rMGGAC predicts that VGe in P213 (remark: doubtful: the run may have ended in a false, metastable or unconverged electronic or spin state) has a DOS near EF (about ±0.4 eV) of 0.545 states/eV per atom. HSE gives AuAg2Sn in C2/m a DOS near EF (about ±0.4 eV) of 0.268 states/eV per atom. LDA (VWN) predicts that L11 CuNi (remark: doubtful) has a DOS near EF (about ±0.4 eV) of 1.158 states/eV per atom and a largest atomic spin magnetic moment of 0.000 μB. BEEF-vdW gives Mg6Ga3Si2Ge in C2 a DOS near EF (about ±0.4 eV) of 0.226 states/eV per atom and a ΔE_mix vs. Amm2 Mg2GaSi and Amm2 Mg2GaGe of 0.748 meV per atom. HSE predicts that Pd6CuNiZn4 in I4/mmm (remark: doubtful: a missing or small moment may come from starting with too little spin, or none) has a DOS near EF (about ±0.4 eV) of 0.275 states/eV per atom and a ΔE_mix vs. P4/mmm Pd3CuZn2 and P4/mmm Pd3NiZn2 of 61.66 meV per atom. optB88-vdW gives Ta4AlGe in I422 a DOS near EF (about ±0.4 eV) of 0.630 states/eV per atom. GGA-PBEsol predicts that Ga7AlN5As3 in P3m1 has a DOS near EF (about ±0.4 eV) of 0.098 states/eV per atom, a Hill-averaged shear modulus GH of 49.78 GPa, a Young's modulus E in the Hill approximation of 130.6 GPa, an elastic stiffness c11 of 176.0 GPa, an elastic stiffness c12 of 96.09 GPa and an elastic stiffness c13 of 65.05 GPa. r2SCAN+rVV10 gives Pt2Co4AlGa5 in I4/mmm a DOS near EF (about ±0.4 eV) of 0.343 states/eV per atom. GGA-PBEsol gives Mg6La4CuAg in Fmm2 a DOS near EF (about ±0.4 eV) of 0.840 states/eV per atom. r²SCAN predicts that AuPbBi in F-43m (remark: doubtful) has a DOS near EF (about ±0.4 eV) of 0.356 states/eV per atom. r2SCAN+rVV10 predicts that WHfSe3Te in P3m1 (constrained to the WTiSe3Te lattice) has a DOS near EF (about ±0.4 eV) of 0.349 states/eV per atom. r²SCAN predicts that HfZrCo2Zn in C2 has a DOS near EF (about ±0.4 eV) of 0.823 states/eV per atom. DFT-LDA gives Sc2NS in R-3m a DOS near EF (about ±0.4 eV) of 0.331 states/eV per atom. GGA-PBEsol gives Mg2NbO3 in Immm (constrained to the Mg2VO3 lattice) a DOS near EF (about ±0.4 eV) of 0.318 states/eV per atom and a highest phonon frequency at q = 0 for the cell used in the calculation of 598.8 cm⁻¹. GGA-PBEsol gives PdPt5Sn2 in I4/mmm a DOS near EF (about ±0.4 eV) of 0.332 states/eV per atom, a Hill-averaged shear modulus GH of 72.46 GPa, a Young's modulus E in the Hill approximation of 196.1 GPa, a highest phonon frequency at q = 0 for the cell used in the calculation of 195.9 cm⁻¹, a ΔE_mix vs. Pm-3m Pt3Sn and Pm-3m Pd3Sn of -13.06 meV per atom and a Voigt-Reuss-Hill Poisson ratio ν_VRH of 0.353. rVV10 gives Sn4Te4SeS in P2/m a DOS near EF (about ±0.4 eV) of 0.522 states/eV per atom, a Hill-averaged shear modulus GH of 7.68 GPa, a Young's modulus E in the Hill approximation of 21.58 GPa, a highest phonon frequency at q = 0 for the cell used in the calculation of 155.6 cm⁻¹, a ΔE_mix vs. R-3m Sn2Te2Se and R-3m Sn2Te2S of 1.616 meV per atom and a Voigt-Reuss-Hill Poisson ratio ν_VRH of 0.405. DFT-LDA predicts that SrTl2P2 in C2/m has a DOS near EF (about ±0.4 eV) of 0.093 states/eV per atom. PBEsol+SOC predicts that MoCo6Ga in P4/mmm has a DOS near EF (about ±0.4 eV) of 1.312 states/eV per atom. r²SCAN predicts that MgHfZrIn3 in I4/mmm has a DOS near EF (about ±0.4 eV) of 0.478 states/eV per atom and a highest phonon frequency at q = 0 for the cell used in the calculation of 230.6 cm⁻¹. r2SCAN+SOC gives In5GaS8 in I-4 (at 8 GPa) a DOS near EF (about ±0.4 eV) of 0.170 states/eV per atom. SG4 predicts that BaMgGe in P4/nmm has a DOS near EF (about ±0.4 eV) of 0.191 states/eV per atom. revTPSS gives Pd3Cd in R-3m a DOS near EF (about ±0.4 eV) of 0.865 states/eV per atom. rMS-RPBEl gives Hf4SnPbAs6 in I-42m a DOS near EF (about ±0.4 eV) of 0.395 states/eV per atom. HSE12s gives Pd4Pt4Ag in I4/mmm a DOS near EF (about ±0.4 eV) of 0.789 states/eV per atom and a ΔE_mix vs. I4/mmm Pt8Ag and I4/mmm Pd8Ag of -23.49 meV per atom.